Calculated properties

| formula | symmetry | method | N(E) within ~0.2 eV of E$_F$ [states/eV per atom] | shear modulus (VRH average) [GPa] | isotropic Young's modulus in the Voigt–Reuss–Hill (VRH) scheme [GPa] | ΔE relative to the WC-type structure [meV per atom] | VRH Poisson's ratio | longitudinal sound velocity v$_l$ (polycrystalline) [km/s] | observed |
|---|---|---|---|---|---|---|---|---|---|
| WC | P6$_3$/mmc | PBEsol | 0.280 | 260.8 | 642.9 | 204.9 | 0.233 | 6.915 | WC (P-6m2): shear modulus 280 GPa, Young's modulus 708.04 GPa, Poisson's ratio 0.22 (298 K), longitudinal speed of sound 7060 m/s (ceramic, hot-pressed armor-grade) |